Calculated properties

N on O's site in amorphous In-Ga oxide (In:Ga = 1:5), at an O site originally bonded to Ga at 1.86 Å, Ga at 1.89 Å, In at 2.08 Å, Fermi level at the conduction band minimum, against ½N2 and ½O2
functional: HSE06 hybrid DFT
remark: a learned potential made the glass; not checked against measurements, and a related check on crystals missed; a single hole may be bound too weakly; one site in one model
formation energy at charge 0: 4.58 eV

Mo(C5H7O2)3 adsorbed on H-modified Mo(110) (9.1 H adatoms per nm²), 1.75 nm² cell, acac: acetylacetonate
functional: rev-vdW-DF2
nearest-neighbour distance from adsorbate Mo to surface Mo: 2.63 angstrom
nearest-neighbour C_ads–Mo_surf distance: 2.31 angstrom
nearest-neighbour O_ads–Mo_surf distance: 2.08 angstrom
longest intra-adsorbate C-C bond length: 1.53 angstrom
d_max(C-O) within the adsorbate: 1.40 angstrom
d_max(Mo-O) within the adsorbate: 2.16 angstrom

SiO2(101) (α-cristobalite, 4.9 single silanols/nm²), reaction Al-O-H* + SiMe3(NMe2) → Al-O-SiMe3* + HNMe2 (next cycle's ligand exchange; following O-H* + AlMe3 → O-AlMe2* + CH4 and then O-AlMe2* + H2O → O-AlMe(OH)* + CH4 and then O-AlMe(OH)* + H2O → O-Al(OH)2* + CH4; the grafted Al is bonded to one O and one OH of the surface), 1.63 nm² surface cell
functional: r2SCAN+rVV10
remark: not checked against measurements; includes a rearrangement of the surface; the starting surface has a lower form
pre-reaction adsorption energy (negative = energetically favorable): -1.27 eV

amorphous multicomponent oxide with In, Ga and Zn cations in a mole ratio of 1:1:4, Zn atom (bonded to 3 O and 1 H; to 4 O without the defect; 2.00 Å from the defect) at an O vacancy holding two H (charge +2; as one H on metal and a hydroxyl; the missing O was bonded to 2 In and 2 Zn; nearest metals In at 1.9 Å, Zn at 2.1 Å, Zn at 2.2 Å, Ga at 3.1 Å and In at 3.2 Å)
functional: r2SCAN meta-GGA
remark: such values missed their lab check; a learned potential made the glass
⁶⁷Zn quadrupole coupling constant (C_Q): 37.7 MHz
quadrupole asymmetry parameter η: 0.16

OH⁻-mediated In–As bond scission in the InAs model cluster In(OH)2(H2O)-AsH2 in water, no added explicit waters, c(etchant) = 1 mol dm⁻³, via hydrolysis
functional: r2SCAN-D4/SMD//B3LYP-D4
remark: this method missed its lab check; includes the metal's uptake of water; the metal may hold too few waters; with so few waters the separated reactants lie too high, so the etchant seems too reactive
relative Gibbs energy of the pre-reactive complex (25 °C, separated reactants as zero): -82.2 kJ/mol
Gibbs energy at 25 °C of transition state 1 (In–O formation with In–As scission) with respect to the infinitely separated reactants: 19.7 kJ/mol
Int free energy relative to the separate reactants at 25 °C (bond broken, no new non-water group on the metal): 17.8 kJ/mol
G(TS2) − G(separated reactants) for H transfer at 25 °C: 11.9 kJ/mol
relative Gibbs energy of the post-reaction complex (25 °C, separated reactants as zero): -32.5 kJ/mol

baddeleyite-type hafnium(IV) oxide, (Ta_Hf–Ca_Hf) defect complex, charge -2, spin 1/2, about C1 symmetry, nucleus: Hf with 7 O at 2.05 to 2.24 Å, 3.41 Å from the atom with the most spin
functional: DD-PBE0 on HSE06 geometries
remark: hardly checked against measurements for such a metal; the isotropic part lacks core polarization
Hf-177 isotropic HFCC: 19.0 MHz
dipolar ¹⁷⁷Hf hyperfine coupling constant T (A∥ = a_iso + 2T): -0.32 MHz

amorphous multicomponent oxide with In, Ga and Zn cations in a mole ratio of 5:1:3, In atom (bonded to 6 O; 3.01 Å from the defect) at an O vacancy with one H 2.5 Å away (charge -1; as H on metal; the missing O was bonded to 3 In and 1 Zn; the metals nearest to the vacant site are In at 1.6 Å, In at 1.8 Å, Zn at 2.7 Å, In at 2.7 Å and In at 3.3 Å)
functional: r2SCAN meta-GGA
remark: such values missed their lab check, which had only other elements; a learned potential made the glass; metals trap two of the electrons, and in HSE06 such forms are almost never as stable as charge +1
QCC C_Q for In-115: -244 MHz
quadrupole asymmetry parameter η: 0.68

(0001)-oriented β-Si3N4 with a mixed surface termination of F (6.0 per nm²) and NH (6.0 per nm²), reaction Si* + F* + H2O(g) → Si(OH)* + HF(g) at a top Si atom (originally bonded to 3 N and 1 F), surface unit cell of 1.50 nm²
functional: HSE06-D3(BJ)//r2SCAN+rVV10
remark: not checked against measurements
reaction energy of the ligand uptake step: 0.37 eV

tetragonal (P42/nmc) HfO2 with Si on 6.25% of the cation sites and Sn on 6.25% of the cation sites, stress-free, one quasi-random Hf28Si2Sn2O64 cell
functional: HSE06 on r2SCAN+rVV10 geometries
remark: the same calculation in r2SCAN+rVV10 missed its lab check; the polar phase is strongly distorted; the tetragonal cell is distorted, and is tetragonal only on average
energy above the polar orthorhombic phase (Pca2_1): -30.3 meV per formula unit

FeAl (Pm-3m), cleavage on the (111) plane, with a stepped cut in a cell of 4.02 × 6.96 Å
functional: RPBE on rescaled r2SCAN geometries
remark: not checked against measurements
relaxed work of separation W_sep for the lowest-energy structure found with r2SCAN (both surfaces combined): 4.75 J m⁻²

Sc-doped rocksalt Zn0.67Mg0.33O with Sc on 4.17% of cation sites and charge-compensating cation vacancies on 2.08%, stress-free, Zn29Mg16Sc2O48 SQS supercell, one configuration
functional: HSE06 on r2SCAN+rVV10 geometries
remark: the same calculation in r2SCAN+rVV10 missed its lab check
energy referenced to the wurtzite polymorph: 67.1 meV per formula unit

amorphous In-Zn oxide (In:Zn = 1:2), O atom (bonded to 1 In and 3 Zn; 2.56 Å from the defect) at an O vacancy holding two H (charge 0; as two H on metals; the missing O was bonded to 2 In and 1 Zn; nearest metals Zn at 1.8 Å, In at 1.9 Å, In at 2.4 Å, In at 3.1 Å and Zn at 3.6 Å)
functional: r2SCAN meta-GGA
remark: such values missed their lab check; a learned potential made the glass; the sign means little, as η is near 1
¹⁷O C_Q: -1.50 MHz
quadrupole asymmetry parameter η: 0.93

amorphous Ga-Zn oxide (Ga:Zn = 5:1), O atom (neighbours Ga at 1.83 Å (which has 4 O), Ga at 1.84 Å (4 O), Zn at 2.02 Å (5 O)), defect-free, quenched sample 7, 1 eV broadening, energy scale calibrated to ZnO's measured peak
functional: r2SCAN with half a core hole
remark: such values missed their lab check; a learned potential made the glass
photon energy at which the O K-edge absorption cross section first reaches 0.25 Mb: 532.91 eV
O K-edge XAS intensity-weighted average energy (IWAE, 528–548 eV): 539.31 eV
O K-edge NEXAFS peak position (1st of 3): 535.7 eV
O K-edge NEXAFS peak energy (2nd peak out of 3): 541.7 eV
energy position of peak 3 of 3 in the O K-edge absorption spectrum: 544.9 eV

gaseous InCl2(NMe3), name: dichloro(trimethylamine)indium
functional: binary-encounter-Bethe (BEB) theory on Hartree-Fock orbitals with an ωB97M-V threshold
remark: this method missed its lab check
maximum total ionisation cross section by electron impact: 20.0 Å²

diamond cubic Si (Fd-3m), Ir on Si's site, net spin 1 μB at charge 0 and 0 μB at charge -1
functional: r2SCAN meta-GGA
remark: one charge would lose its carrier to a band; such barriers missed their lab check, and real ones can be far lower
classical barrier to electron trapping by the defect in charge state 0, from configuration-coordinate curves: 0.03 eV
Marcus barrier for conduction-band electron capture by the 0 charge state: 0.03 eV
Eb (Marcus), hole capture, q = -1: 0.88 eV

gas-phase silylation reaction TaI5 + Si2Cl6 → Ta(SiCl3)I4 + SiCl3I
functional: ωB97M-V//ωB97X-D3(BJ)
remark: not checked against measurements; an atom bridges the metal and another atom in the product
ΔH of reaction at 298 K: 19.7 kJ/mol
ΔrG(100 °C, 1 bar): 17.5 kJ/mol
ΔrG(200 °C, 1 bar): 16.4 kJ/mol
ΔrG(300 °C, 1 bar): 15.2 kJ/mol
ΔrG(400 °C, 1 bar): 13.9 kJ/mol

ordered In0.5Ga0.5As, arsenic recoil atom, CuAu-ordered zincblende, PKA with 2 Ga and 2 In nearest neighbours, 144 atoms, T = 0 K, PKA direction ~3° from [1-11], 5° off the nearest bond direction, path passing 0.2 Å from the Ga atom 2.5 Å ahead
functional: r2SCAN molecular dynamics
remark: not checked against measurements
excess energy of the relaxed damaged cell over the undamaged cell following a recoil of 9.95 eV: 4.65 eV

clean Ta-terminated θ-TaN(0001), ordered monolayer of the thiol C18H38S (R-SH → RS* + ½ H2, R = octadecyl)
functional: rev-vdW-DF2
remark: not checked against measurements; the uncoated surface has a lower, rebuilt form; a small difference, which magnifies errors
reaction energy ΔEr per molecule inserted into the monolayer (from 3.84 to 4.48 molecules/nm², negative if downhill): -4.4 eV
reaction energy ΔEr per molecule inserted into the monolayer (from 4.48 to 5.38 molecules/nm², negative if downhill): -2.7 eV

Pd adatom on Ir(100)
functional: transition-state theory on PBEsol with r2SCAN+rVV10's prefactor
remark: the same calculation in r2SCAN+rVV10 missed its lab check on barriers; the prefactor is assumed, and may be tenfold off
exchange rate per path with a surface atom at 25 °C: 6.9e-15 s⁻¹
exchange rate per path with a surface atom at 100 °C: 1.5e-09 s⁻¹
exchange rate per path with a surface atom at 250 °C: 0.0019 s⁻¹
exchange rate per path with a surface atom at 400 °C: 4.6 s⁻¹

wet-chemical Si-Ge bond oxidation in SiGe (Si(OH)3-GeH3 cluster) by aqueous H2O2 containing HF, stepwise oxidation, alternative to the lowest path found, 3 added explicit waters, 1 M preassembled etchant
functional: r2SCAN-D4/SMD//B3LYP-D4
remark: this method missed its lab check; ωB97M-V's barriers for Ge and SiGe are far above those from measured etch rates
activation free energy at 25 °C (largest rise from the reactants or any earlier minimum): 65.4 kJ/mol

dipalladium silicide (Pd2Si) (P-62m, #189), Ni_Si center, lowest-energy inequivalent site
functional: optB86b-vdW on r2SCAN geometries
remark: not checked against measurements
Ni impurity formation energy, referenced to bulk Ni and bulk Si: 2.16 eV

aqueous reaction Si(CH3)2(OSiH3)(CH=CH2) + H2O → Si(OH)(CH3)2(CH=CH2) + SiH3(OH), undissociated solutes at 1 mol L⁻¹ in pure water, no explicit solvent molecules
functional: r2SCAN-D4/SMD//B3LYP-D4
remark: checked against only a few measurements
ΔG_rxn at 25 °C: 7.7 kJ/mol

the second intermediate in the aqueous cleavage of the Si-O bond of Si(OH)3-OB(OH)2 (a cluster model of borosilicate glass) by two HF, 3 further explicit waters, etchant at 1 mol/L, its parts already together, associative path; at this point: adduct
functional: B3LYP-D4/C-PCM
interatomic distance r(Si-O) for the bond to the departing group: 1.934 angstrom
Si–F distance to the incoming group: 1.686 angstrom
angle between the newly formed bond and the leaving-group bond: 179 deg

Ga2O3 with an amorphous structure, Ga atom (bonded to 5 O; 2.66 Å from the defect) at interstitial H (charge -1; as a hydroxyl; nearest metals Ga at 2.3 Å, Ga at 2.5 Å, Ga at 2.7 Å, Ga at 2.8 Å and Ga at 3.0 Å)
functional: LAK on r2SCAN geometries
remark: such values missed their lab check; a learned potential made the glass; metals trap two of the electrons; includes a lasting rearrangement of the glass; the sign means little, as η is near 1
gallium-71 quadrupolar coupling C_Q: 9.7 MHz

layered hexagonal AlN co-doped with 12.5 cat% In and 12.5 cat% Y, held flat, stress-free, Al36In6Y6N48 SQS supercell, one configuration
functional: HSE06 on r2SCAN+rVV10 geometries
remark: not checked against measurements
valence-band maximum relative to that of the wurtzite phase, aligned at the anions: 0.98 eV
CBM relative to wurtzite CBM (aligned at the anions): 0.20 eV

reactant complex of the gas-phase oxidative addition Cu(acac) + SiH2Cl2 → Cu(SiH2Cl)(acac)Cl, singlet; acac: acetylacetonate
functional: ωB97X-D3(BJ)
entropy change from the isolated reactants at 298 K and 1 bar: -169.9 J/(mol K)
r_O–Si (extra reactant–reactant bond): 1.95 angstrom
Mayer bond index of the additional O–Si bond joining the two reactants: 0.48
Σq_Hirshfeld (atoms of reactant 1): 0.18 e

the gas-phase protolysis CoCl2 + CH3OH → Co(CH3O)Cl + HCl
functional: collision-limit rate theory on ωB97M-V//ωB97X-D3(BJ)
remark: this method missed its lab check on rates; no saddle was found, and the real rate may be far lower
log10 of an upper limit on the rate constant (cm³ molecule⁻¹ s⁻¹) at 100 °C in the high-pressure limit: -17.2
log10 of an upper limit on the rate constant (cm³ molecule⁻¹ s⁻¹) at 200 °C in the high-pressure limit: -15.3
log10 of an upper limit on the rate constant (cm³ molecule⁻¹ s⁻¹) at 300 °C in the high-pressure limit: -14.1
log10 of an upper limit on the rate constant (cm³ molecule⁻¹ s⁻¹) at 400 °C in the high-pressure limit: -13.3

reaction TaF5* → TaF4* + F* on Si-terminated TaSi2(10-12) precovered with 6.5 CH3 per nm², 1.53 nm² surface supercell
functional: rev-vdW-DF2
remark: this method missed its lab check on clean surfaces' barriers; the surface itself rearranges; the layer rearranges into a higher form than its reference, and a lower one may exist; getting through the layer probably has a higher barrier; it binds differently on the clean surface
coverage-induced shift of the transition-state energy from its clean-surface value, both relative to the gas phase: 0.55 eV

N dangling bond (backed by two Si) with O in place of the N near the interface of SiO2 on Si3N4, 0.4 Å into the a-Si3N4 from interface 1
functional: HISS
remark: one site in one model; shallow levels aren't counted
charge state stable throughout the band gap of amorphous Si3N4: 0.00 e

adsorbate-free Ru(10-10), recoil ejection of Ru from the surface, kick 25° from the outward normal at a random open azimuth to the outermost Ru, which has 8 Ru–Ru bonds to the surface, 0.92 nm² cell at 0 K
functional: r2SCAN+rVV10 on r2SCAN geometries
remark: the same calculation in r2SCAN missed its lab check on differences between elements' cohesive energies; r2SCAN probably overstates the slab's magnetism
unrelaxed removal energy of neutral Ru (all atoms fixed): 8.08 eV

orthorhombic Sb2Se3 (Pnma), interstitial Ti, with the pure elements as reservoirs
functional: r2SCAN+rVV10 with HSE06 band edges
remark: a lower state may be missing; not checked against measurements
midgap formation energy: -1.54 eV
ground-state defect charge for EF − EV = Eg/2: 4 e

gallium monophosphide (GaP), Pd_Ga center, charge-state-specific ground-state geometry
functional: r2SCAN meta-GGA
remark: not checked against measurements
lowest principal value of the elastic dipole tensor for q = -2, EF = E_VBM (positive = expansive): -5.1 eV
elastic dipole P_mid (intermediate eigenvalue, positive for outward expansion of the crystal), charge -2, EF = VBM: 2.1 eV
largest principal value of the elastic dipole tensor in charge state -2 with the Fermi level at the VBM (positive for lattice expansion): 2.1 eV